Ge₃As₂Sb (C2/m), +1.5% biaxial strain in the (001) plane; optPBE-vdW; atomic volume: 27.3 Å3/atom
SnPt4Se10 (C2/m), at 3 GPa; r2SCAN+D3(BJ); atomic volume: 20.6 Å3/atom
MnTiZr₆ (P6̄m2); DFT (PBEsol); atomic volume: 20.5 Å3/atom
Ruddlesden-Popper Sr₂HfO₄; vdW-DF3-opt2; atomic volume: 15.2 Å3/atom
MoPt (Pmma); r2SCAN meta-GGA; atomic volume: 15.1 Å3/atom
Nb₃VPt₄Si₄ (Pm); PET-OMat-S (machine-learned potential); atomic volume: 15.1 Å3/atom
RbMgAuTe₂ (Cmme); DFT-LDA; atomic volume: 30.9 Å3/atom
B₅P₂Bi₂Sb (R3m); r2SCAN meta-GGA; atomic volume: 16.4 Å3/atom